r²SCAN gives an O atom (bonded to 3 In; 3.98 Å from the defect) at interstitial H (charge -1; as H on metal; nearest metals Ga at 1.6 Å, In at 2.7 Å, Ga at 2.7 Å, Ga at 2.9 Å and Zn at 2.9 Å) in InGaZnO4 in a low-density amorphous state at 5.24 g/cm³ (remark: such values missed their lab check; a learned potential made the glass; usually not the lowest form at this charge) a NQCC C_Q for ¹⁷O of 5.11 MHz and a ηQ of 0.20.